Calculated properties

When Mg3Cd (space group Fm-3m) (constrained to the Mg3Nd lattice) is calculated with SOGGA (remark: without LO-TO splitting), the highest zone-center phonon is 187 cm-1.
When Ta3Ti2CN4 (space group P-6m2) is calculated with vdW-DF2, the magnetic moment is 0.0 μB/atom.
We ran rVV10 on LuSbI6 (space group C2) ((001) in-plane biaxial strain of +2%) (remark: without LO-TO splitting) and found that its highest zone-center phonon is 147 cm-1.
We ran optB88-vdW on Sr2Bi2O7 (space group Imma) (-2.4% uniaxial strain parallel to [001]) and found that its volume is 16 Å³/atom.
We ran r²SCAN+SOC on In2Ga2PSbAs2 (space group Pm) and found that its formation energy is -0.3 eV/atom.
We ran optB88-vdW on NbWMoS6 (space group Cm) (remark: doubtful: it includes the strain energy of another functional's geometry) and found that its formation energy is -1.1 eV/atom.
When CdZn2S3 (space group P3m1) (biaxially strained by +2.4% in the (11-20) plane, cell otherwise fixed) is calculated with Stillinger-Weber (force field), the energy relative to the unstrained cell is 12.88 meV/atom and the mean in-plane stress, positive in tension is 3.746 GPa.
When Na2H2Cl3F (space group Pm) is calculated with DFT-PBEsol (remark: doubtful: the cell and its end members may not have kept one structure), the energy of mixing from NaHF2 and NaHCl2 in the Pnnm structure is 18.20 meV/atom.
When Zn4SiGe3N8 (space group P1) is calculated with DFT-r2SCAN, the volume is 11 Å³/atom.
We ran DFT (LDA) on TiAgAu (space group I4mm) and found that its density of states within about 0.2 eV of the Fermi level is 0.736 states/eV per atom, its mean Fermi velocity is 1.671 10⁵ m/s, its spin polarisation near the Fermi level is 13.80 % and its largest spin moment on one atom is 0.239 μB.
When IrGa2 (space group Fm-3m) is calculated with DFT-PBEsol (remark: without LO-TO splitting), the highest zone-center phonon is 189 cm-1.
We ran r²SCAN+D3(BJ) on CuAgB2O4 (space group C2) and found that its hole mass (harmonic mean over directions) is 2.573 m_e, its highest zone-centre vibration of the computed cell is 1270 cm⁻¹ and its energy of mixing from AgBO2 and CuBO2 in the C2/c structure is 26.97 meV/atom.
When Bi2Si2O7 (space group C2/m) is calculated with PBEsol+D3(BJ), the volume is 14 Å³/atom.
We ran DFT-HSE06 on Fe2SnSi (space group Immm) and found that its volume is 12 Å³/atom.
We ran DFT-PBEsol on Ru5Ga (space group Cmmm) and found that its elastic Debye temperature is 419.8 K.
When Ga6P2AsSb3 (space group P3m1) (+3.6% uniaxial strain parallel to [0001]) is calculated with PET-MAD-S 1.6 (machine-learned potential), the lowest optical phonon at the zone centre (negative if imaginary) is 34.39 cm⁻¹.